First-principles data

* monoclinic CaMn2Bi2 (space group P2_1/m, #11), (11-1) facet: HSE06, as a correction to r²SCAN+rVV10 (remark: about 0.4 eV less on a face of like energy) HSE06 depth of the valence band maximum below the vacuum level 3.98 eV, E_vac − E_C (HSE06) 3.64 eV
* tetragonal Hf2TcAl (space group P4/mmm, #123): DFT-r2SCAN E_form -0.5 eV per atom
* trigonal Fe4AlGe (space group P3m1, #156), (11-20) facet: DFT-r2SCAN γ_surf 1.5 J m⁻²
* orthorhombic Fe5Ni3 (space group Cmmm, #65): DFT-r2SCAN mean atomic volume 11 Å³/atom
* tetragonal Y2Ti2O5S2 (space group I4/mmm, #139): r²SCAN with spin-orbit coupling r2SCAN+SOC band gap 1.11 eV; vs lab value: band gap = 1.9 eV
* cubic BaSrZnWO6 (space group F-43m, #216), (111) facet: DFT-r2SCAN γ_surf 1.0 J m⁻²
* hexagonal Sc4GeN3 (space group P6_3/mmc, #194), (10-11) facet: DFT-r2SCAN γ_surf 1.7 J m⁻²
* orthorhombic Cd3BeS4 (space group Pmn2_1, #31): r²SCAN+rVV10 density 4.52 g/cm^3, ΔE vs. competing phases 19 meV atom⁻¹, cohesive energy E_c 3.39 eV per atom
* monoclinic Lu15ScO16Se8 (space group Cm, #8), (130) facet: DFT-r2SCAN γ_surf 0.9 J m⁻²
* orthorhombic VOCl (space group Pmmn, #59), (001) facet: r²SCAN+rVV10 γ_surf 0.1 J m⁻²
* monoclinic Ag2TiO3 (space group C2/c, #15): DFT-HSE06 calculated smallest valence-to-conduction band separation at the same k-point 2.74 eV, calculated E_g^SOC 2.66 eV, density 6.33 g/cm^3, ΔE vs. competing phases 22 meV atom⁻¹
* tetragonal Mg3Ag4Sn (space group P4/mmm, #123), (100) facet: DFT-r2SCAN γ_surf 0.8 J m⁻²
* orthorhombic RhSi: DFT-r2SCAN density 7.96 g/cm^3, ΔE vs. competing phases -49 meV atom⁻¹, cohesive energy E_c 5.89 eV per atom, DOS at E_F 0.27 per eV per atom; vs lab value: density = 8.071 g/cm³ (MnP type, X-ray density)
* rhombohedral CrVS3 (space group R-3, #148): DFT-r2SCAN mean atomic volume 17 Å³/atom
* orthorhombic PdPt4 (space group Immm, #71), (013) facet: DFT-r2SCAN γ_surf 1.8 J m⁻²
* monoclinic MnSbSe4 (space group P2/m, #10): r²SCAN+rVV10 mean atomic volume 24 Å³/atom
* orthorhombic MoRu6Al5 (space group Immm, #71), (001) facet: the study of adsorption in HSE06 (starting from r²SCAN's structures) HSE06 adsorption energy of CO -2.271 eV
* tetragonal AgCuAl2Se4 (space group I-42m, #121), (102) facet: DFT-r2SCAN γ_surf 0.4 J m⁻²
* Bi3Te4 (space group R-3m), (10-17) surface: DFT (LDA) γ_surf 0.4 J m⁻²
* Nowotny–Juza LiZnN: r²SCAN+rVV10 magnetic moment 0.0 μB per atom
* orthorhombic HfPtSi (space group Pnma, #62), (013) facet: DFT-r2SCAN workfunction 4.4 eV
* monoclinic CdSn7Nb8O28 (space group C2, #5): r²SCANh magnetic moment 0.0 μB per atom
* Rh16NbW7O48 (space group Fmmm): DFT-r2SCAN density 8.10 g/cm^3, ΔE vs. competing phases 2 meV atom⁻¹, cohesive energy E_c 5.50 eV per atom, DOS at E_F 0.23 per eV per atom
* tetragonal Hf4N5 (space group I4/m, #87), neutral nitrogen monovacancy (VN): DFT-r2SCAN net magnetic moment of the vacancy supercell relative to the pristine supercell 0.00 μ_B